| Crystal | Symmetry | Case | Theory | Remark | Electron effective mass [m_e] | measured |
|---|---|---|---|---|---|---|
| TiSi2O6 | C2 | - | rev-vdW-DF2 | doubtful | 6.08 | - |
| ordered Ga$_{0.75}$Al$_{0.25}$P$_{0.25}$As$_{0.75}$ | Cm | biaxial ε$_{∥}$ = +1.6%, (010) plane | PBEsol+D3 | - | 0.06 | - |
| LiSbS$_{2}$ | R$\bar{3}$m | - | LDA | - | 0.26 | - |
| Na$_{3}$AsSe$_{3}$ | P2$_{1}$3 | (001)-plane biaxial strain: +2.4%, cell clamped out of plane | GGA-PBEsol | doubtful: the k-points may have missed a band edge, or a crossing of bands | 2.43 | - |
| ordered Na$_{0.5}$Li$_{0.5}$Ta$_{0.5}$Nb$_{0.5}$O$_{3}$ | R3 | (0001)-plane biaxial strain: +1.5%, cell clamped out of plane | GGA-PBEsol | - | 0.99 | - |
| ScGaO$_{3}$ | Cm | +3.6% shear, axes [001] and [010] | GGA-PBEsol | - | 0.41 | - |
| Si3Ge3N8 | R3 | +4.5% uniaxial strain along [0001] | GGA-PBEsol | - | 0.31 | - |
| Mo2S3Te | P3m1 | -3% biaxial strain in the (0001) plane | vdW-DF2 | - | 0.57 | - |
| CSn$_{2}$N$_{4}$ | Pm | - | r²SCAN | doubtful: the gap is so narrow that the bands may be inverted | 0.17 | - |
| ordered Hf$_{0.75}$Zr$_{0.25}$O$_{2}$ | P$\bar{4}$m2 | (001)-plane biaxial strain: -3%, cell clamped out of plane | GGA-PBE | - | 1.08 | - |
| nitratine (sodium nitrate) | R$\bar{3}$c | - | GGA-PBEsol | - | 2.46 | - |
| WGePbO$_{6}$ | P2 | 1 GPa | GGA-PBE | - | 1.82 | - |
| 24R-silicon carbide | - | +3.6% shear, axes [0001] and [1$\bar{1}$00] | PBE+D3(BJ) | - | 0.46 | unstrained SiC (α, P63mc): electron mass = 0.6 m_e (averaged effective mass) |
| Zn$_{2}$CdSeTe$_{2}$ | Cm | biaxial ε$_{∥}$ = -1.2%, (010) plane | r²SCAN | - | 0.11 | - |
| ordered K$_{0.5}$Li$_{0.5}$HTe | Pm | -1.6% uniaxial strain parallel to [001] | optB88-vdW | - | 0.52 | - |
| GaRhLi$_{2}$O$_{4}$ | P$\bar{3}$m1 | - | SCAN | - | 0.41 | - |
| ZnSiO$_{3}$ (zinc metasilicate) | Ibam | -0.75% uniaxial strain parallel to [100] | r²SCAN | - | 0.47 | - |
| HfZr2MoO8 | Pmm2 | - | GGA-PBEsol | doubtful | 1.29 | - |
| ordered Cd$_{0.5}$Zn$_{0.5}$S$_{0.5}$Se$_{0.5}$ | P3m1 | - | GGA-PBEsol | - | 0.10 | - |
| SnSi$_{2}$C$_{3}$ | Cm | biaxial ε$_{∥}$ = +1.5%, (001) plane | r²SCAN | - | 0.32 | - |
| SnHfGeSi$_{3}$N$_{8}$ | Pm | 1.5 GPa | WC | - | 0.38 | - |
| MgCdZnO3 | P21 | -1.5% biaxial strain in the (001) plane | r²SCAN | - | 0.25 | - |
| SnPbO$_{2}$ | - | two-dimensional structure, isotropic in-plane strain of +0.8% | GGA-PBE | - | 0.52 | - |
| ordered BaHf$_{0.5}$Zr$_{0.5}$O$_{3}$ | Fm$\bar{3}$m | biaxial ε$_{∥}$ = -0.5%, (001) plane | GGA-PBEsol | - | 0.46 | - |